* NaGeO6I (space group P312), -3% biaxial strain in the (0001) plane: DFT-HSE06 volume 12 Å³/atom